Calculated properties

1. BaPd2Sb2 (P4/nmm), r2SCAN structure: HSE06 + Boltzmann transport with a constant mean free path (remark: the same calculation in r2SCAN missed its lab check; so anisotropic that a polycrystal's value can lie far from the mean) ordinary weak-field Hall coefficient at 295 K (negative if electron-like) (field along a) 0.181 ×10⁻¹⁰ m³/C, ordinary weak-field Hall coefficient at 295 K (negative if electron-like) (field along c) -1.39 ×10⁻¹⁰ m³/C, ordinary weak-field Hall coefficient at 295 K (negative if electron-like) (averaged over directions) -0.342 ×10⁻¹⁰ m³/C